Computed values

[LAK on r²SCAN geometries] InGaZnO4 quenched into the amorphous state at 270 K ps⁻¹, In atom (with a share of the trapped electrons; neighbours O at 2.12, 2.15, 2.26 and 2.54 Å; nearest metal Zn at 2.72 Å; 1.92 Å from the defect) at an O vacancy (charge 0; the missing O was bonded to 2 In and 1 Zn; nearest metals Zn at 1.7 Å, In at 1.9 Å, In at 2.4 Å, Zn at 2.9 Å and Zn at 3.1 Å) (remark: such values missed their lab check, which had only other elements; a learned potential made the glass): ¹¹⁵In C_Q = -355 MHz, electric-field-gradient (EFG) asymmetry η = 0.48
[r²SCAN on r²SCAN+rVV10 geometries] bare Si(100) p(2×2) surface with tilted dimers, B atom (bonded to 3 Cl, and to Si of the surface) of intact adsorbed BCl3, coverage 0.85 per nm² (remark: at best metastable, as a reacted form is lower): B Bader charge (ground state) = 1.22 e, Bader charge on B in the core-hole state, including the charge of the hole = -0.07 e, screening electrons gained by the adsorbate with the core hole (Bader count, which overstates charge transfer) = 0.71
[r²SCAN+rVV10] Mo(NMe2)4 adsorbed on amorphous SiO2 with 2.1 OSiMe3 and 2.1 OH per nm², coverage 0.69 per nm², intact (remark: one small patch, and a learned potential made the glass; the surface is metastable, as it has a lower form): deformation energy of the surface = 0.08 eV, energy cost of distorting the adsorbate from its free geometry to its adsorbed geometry = 0.03 eV, interaction energy of the deformed adsorbate and surface = -0.82 eV, dispersion component of the adsorption energy from the nonlocal correlation functional = -0.56 eV
[LDA + Kubo-Greenwood on PBEsol geometries] RuAl [Pm-3m], randomly placed interstitial O atoms, 11.8 per 100 lattice sites, atoms at rest, averaged over directions (remark: not checked against measurements; over 15% unsure, as the sampled cells differ): residual resistivity ρ0 = 157 μΩ·cm, ratio of residual resistivity ρ0 to defect content = 13 μΩ cm per % of sites
[r²SCAN+rVV10] a-MoO3 surface (4.1 OH nm⁻²) representing the native oxide of molybdenum, reaction O-H* + MoO2Cl2 → O-MoO2Cl* + HCl at a full inhibitor layer of butanethiol (bound by BuSH + OH* → C4H9S* + H2O; 4.1 per nm²), less one molecule per cell,, 1.46 nm² cell (remark: one patch of a glass that a learned potential made): dTS(H–Cl), reacting atoms = 1.30 angstrom, dTS(Mo–O), reacting atoms = 2.14 angstrom, dTS(O–H), reacting atoms = 2.02 angstrom, dTS(Mo–Cl), reacting atoms = 3.03 angstrom
[r²SCAN on r²SCAN+rVV10 geometries] clean α-Al2O3(0001) slab, Al atom (bonded to 3 Cl, and to 3 O of the surface) of intact adsorbed AlCl3, coverage 0.73 per nm²: Al Bader charge (ground state) = 2.47 e, Bader charge on Al in the core-hole state, including the charge of the hole = 2.69 e, screening electrons gained by the adsorbate with the core hole (Bader count, which overstates charge transfer) = 0.33
[HSE06//r²SCAN+rVV10] hydroxylated monoclinic HfO2(001), with 7.6 bridging OH per nm², after replacing 7.6 OH per nm² by Cl, removal of one surface atom as HfCl4(g), 1.05 nm² cell (remark: not checked against measurements; an upper bound): lowest removal energy found among the sites, with any ligands supplied by the surface = 1.16 eV
[optB88-vdW//rev-vdW-DF2] CH2NC* on Rh(111) (remark: the same calculation in rev-vdW-DF2 missed its lab check): formation energy relative to CH4(g), NH3(g) and H2(g) = 2.79 eV
[transition-state theory on rev-vdW-DF2//r²SCAN+rVV10] Si0.5Ge0.5(100)-(2×1), with one H on each dimer atom, etch step (*Ge)2(*SiH)GeH + HF(g) → (*Ge)2GeHF + *SiH2 (HF breaking the Ge-Si dimer bond), 1.22 nm² cell (remark: r2SCAN+rVV10 missed its lab check on barriers; one random arrangement of the alloy): log10 of the pseudo-first-order rate constant in s⁻¹ per free site, from the gas at 1 Torr and 25 °C = -16.6, log10 of the pseudo-first-order rate constant in s⁻¹ per free site, from the gas at 1 Torr and 250 °C = -8.0, log10 of the pseudo-first-order rate constant in s⁻¹ per free site, from the gas at 1 Torr and 600 °C = -3.3, log10 of the rate coefficient in s⁻¹ for crossing the activation barrier from the adsorbed state, 25 °C = -9.5
[r²SCAN+rVV10] amorphous SiO2 containing one OH for every six silicon atoms (simulated as Si36O75H6), reaction Si-OH + H2O → Si-OH + H2O of one molecule with one Si-OH bond, at the bond with the lowest transition state found (remark: barely checked against measurements; the glass is a bond-switching model; probably about 0.2 eV too low, to judge by coupled cluster on molecules): energy barrier relative to the most stable pre-reaction complex at the bond = 1.45 eV
[PBE0-D3(BJ)/SMD//B3LYP-D4] aqueous Zr-O scission with the HF/H3O⁺ pair as the etchant (ZrF3-OZr(OH)3 cluster for ZrO2), 3 further explicit waters, etchant at 1 mol/L, its parts already together, a path on which the metal first binds the new group (remark: this method missed its lab check; the change with temperature is unreliable; the metal has fewer neighbors than in many solids, so may react far more easily than its film; the metal may hold too few waters; ωB97M-V's barriers on metals are below measured ones; forms with a further bridge, which can be much lower, were left out): log10 of the per-bond transition state theory rate in s⁻¹ at 80 °C with 1 M preformed etchant complex = 5.1
[PBE0-D3(BJ)//ωB97X-D3(BJ)] gas-phase DI process e⁻ + TaF5(PH3) → 2e⁻ + TaF5⁺ + PH3 (remark: not checked against measurements): Eth (thermochemical, 0 K) = 13.84 eV
[ωB97X-D3(BJ)] gaseous SiI, name: iodosilylidyne radical: distance between Si and I = 2.418 angstrom
[HSE06-D3(BJ)//r²SCAN+rVV10 with a ωB97M-V cluster correction] H-saturated Ge(100)-(2×1) dimer surface, one H per dimer atom, reaction Ge-H* + TiCl4 → Ge-TiCl3* + HCl (ligand exchange on a hydrogen-ended surface), 1.28 nm² cell (remark: not checked against measurements): pre-reaction adsorption energy, negative when bound = -0.60 eV, net reaction energy including product desorption, from separated reactants to separated products = 0.56 eV, reaction energy from separated reactants to adsorbed products, before desorption = 0.34 eV, E_des of the gaseous product = 0.22 eV
[transition-state theory on r²SCAN+rVV10 with PBEsol's prefactor] single Ru adatom on 2 ML pseudomorphic Rh/Ru(0001) (remark: not checked against measurements; the program warned about an electronic state; functionals disagree on its spin; the slab's magnetism may be an artefact; the added element's arrangement is assumed): per-path rate constant for hopping in the lowest-barrier direction at 25 °C = 2.9e+09 s⁻¹, per-path rate constant for hopping in the lowest-barrier direction at 100 °C = 1.3e+10 s⁻¹, per-path rate constant for hopping in the lowest-barrier direction at 250 °C = 6.6e+10 s⁻¹, per-path rate constant for hopping in the lowest-barrier direction at 400 °C = 1.7e+11 s⁻¹
[r²SCAN-D4//ωB97X-D3(BJ)] gas-phase dissociative ionization e⁻ + BMe(NH3) → BMe + NH3⁺ + 2 e⁻ (remark: not checked against measurements): Eth (thermochemical, 0 K) = 10.42 eV
[rev-vdW-DF2] reaction Al(N(CH3)2)2(acac)* → Al(N(CH3)2)2* + acac* on Al-terminated θ-CuAl2(001), acac: acetylacetonate (remark: the surface itself rearranges; DFT didn't follow the whole path): r(Al···O) of the scissile bond in the transition structure = 1.78 angstrom, modulus of the imaginary harmonic frequency of the transition structure on a rigid slab = 128 1/cm, ΔE_ZPE‡ for the forward reaction = -0.01 eV
[rev-vdW-DF2] splitting of chemisorbed SiHCl2 into adsorbed SiCl2 and a hydrogen adatom on Si-terminated NbSi2(10-12) (remark: this method missed its lab check): forward activation barrier from the adsorbed reactant = 0.28 eV
[detailed balance with unit sticking on r²SCAN+rVV10//rev-vdW-DF2] CH3CHO adsorbed on the Ni/Si-terminated NiSi(111) surface (remark: the same calculation in rev-vdW-DF2 missed its lab check on binding energies): log10 of the desorption rate constant in s⁻¹ at 200 °C = -5.3, log10 of the desorption rate constant in s⁻¹ at 300 °C = -1.3, log10 of the desorption rate constant in s⁻¹ at 400 °C = 1.5
[RPBE on rescaled r²SCAN geometries] TiN [Fm-3m], free-standing 0.64 nm thick (100) film, 3 atomic layers, with 5.6 Cl atoms/nm² adsorbed in an ordered layer on the top face, 300 K, current along [011] (remark: not checked against measurements): G_ball/W = 7.21 G₀/nm, ballistic conductance per unit area = 0.871 ×10¹⁵ S/m², ballistic conductance per area normalized to the bulk value = 0.708, electrical conductivity normalized to the bulk value for the same constant relaxation time = 0.617, fraction of the adsorbate-free film's ballistic conductance along the same lattice direction = 0.748
[r²SCAN] indium nitride [P6_3mc], Tl substituting for In at an IDB*-type inversion domain boundary on (10-10), charge 0 (remark: not checked against measurements): E_seg at the site nearest the fault plane, negative for binding = -0.028 eV
[PBE0-D3(BJ)/SMD//B3LYP-D4 with 12 explicit outer waters] the aqueous equilibrium [Ru(OH)(H2O)5]⁺ ⇌ [Ru(OH)2(H2O)4] + H⁺ (remark: the same calculation in ωB97M-V/SMD missed its lab check; the method's mean absolute error on like measurements is 2.2 log units): pK_a at 25 °C = 8.6
[LAK on r²SCAN geometries] amorphous In-Ga-Zn-O (In:Ga:Zn = 3:2:1), In atom (neighbours O at 2.04, 2.09, 2.20, 2.21 and 2.27 Å; nearest metal Ga at 3.01 Å; 4.7 Å from the defect) at interstitial H (charge 0; as H on metal; nearest metals Zn at 1.7 Å, Ga at 2.5 Å, In at 2.8 Å, Ga at 2.9 Å and In at 2.9 Å) (remark: a learned potential made the glass; the isotropic part lacks core polarization; this form is never the stable one in HSE06): ¹¹⁵In isotropic hyperfine coupling constant = 36.3 MHz, ¹¹⁵In hyperfine coupling tensor principal component (smallest in magnitude) = 34.0 MHz, A_mid(¹¹⁵In) (hyperfine principal value of intermediate magnitude) = 34.1 MHz, ¹¹⁵In hyperfine interaction along the principal axis of strongest coupling = 40.7 MHz
[harmonic transition-state theory on RPBE//rev-vdW-DF2] the reaction CH2CH* → CH2* + CH* on Ni(111): log10(kf/s⁻¹) at 200 °C = 4.2, log10(kf/s⁻¹) at 300 °C = 5.8, log10(kf/s⁻¹) at 400 °C = 6.8, lg(k_rev/s⁻¹) at 300 °C, site-normalised, unit coverages = 6.0
[RPBE-D3//r²SCAN+rVV10] ClF3/bixbyite-In2O3(111) (clean surface), coverage 0.56 per nm², reacted: split into F2Cl (on In and O) and F (on In), 1 Cl-F bond opened (remark: not checked against measurements; other products may be lower): reactive adsorption energy E_ads vs. gas-phase adsorbate (more negative = stronger binding) = -3.35 eV
[rev-vdW-DF2] H2S/zb-ZnS(110) (one molecule per top-layer Zn, 1/3 dissociated into SH and H), band of the S-H stretch of SH2 bonded to Zn (the 5th highest in wavenumber of 6 such; one mode per cell), 1.2 nm² cell: bond length averaged over the stretching bonds = 1.390 angstrom
[HSE06-D3(BJ)//r²SCAN+rVV10] clean Si(001)-2×1 at an in-plane strain of −1.5%, neutral Sn atom on Si's site, 2.29 nm² cell (remark: r2SCAN+rVV10 missed its lab check): E(layer 6) − E(layer 9) = -0.02 eV
[r²SCAN-D4/SMD//B3LYP-D4] Si-N bond scission by aqueous HF in Si(NH2)2(OH)-N(SiH3)2 (a model cluster for Si3N4), 3 further explicit waters, etchant at 1 mol/L, an alternative to the lowest path found, associative path (remark: this method missed its lab check; ωB97M-V's Si-N barriers are far below those from measured etch rates): ΔG‡ at 25 °C (maximum rise in G from the reactants or any prior minimum) = 79.9 kJ mol⁻¹
[HISS] oxygen vacancy in 2:3:1 amorphous In-Ga-Zn oxide (In:Ga:Zn cation ratio), 174-atom sample no. 3 (remark: a learned potential made the glass; not checked against measurements): CTL (+2/0) depth from the CBM, most stable site at each charge = 0.27 eV
[DLPNO-CCSD(T)/CBS//B3LYP-D4 plus ωB97M-V/SMD solvation with no outer waters] the aqueous equilibrium [Ru(H2O)6]²⁺ + C2H2N3⁻ ⇌ [Ru(C2H2N3)(H2O)5]⁺ + H2O, ligand, in any protonation state: 1,2,4-triazole (remark: the same calculation in ωB97M-V/SMD missed its lab check; the method's mean absolute error on like measurements is 9.5 log units): base-10 logarithm of the binding constant K at 25 °C = 16.2
[optB88-vdW//rev-vdW-DF2] dissociation of adsorbed Al(CH3)2F into adsorbed Al(CH3)2 and F on Mo(321) (remark: this method puts whole depositions too far uphill): reaction energy with each species adsorbed separately = -0.26 eV
[HSE06-D3(BJ) on r²SCAN+rVV10 geometries] antiparallel bilayer of SnS2 on GaS midway between AbbA BaC and AbbA CbA stacking, sites lettered from the bottom, anions in capitals, strained to a common lattice (remark: not checked against measurements; sensitive to the layer spacing, which this method didn't relax): ΔE_stack w.r.t. AbbA BaC = 18.98 meV per unit cell